Simulation summary

We ran LDA on D022 zirconium trialuminide and found that its volume is 16.8 Å3/atom.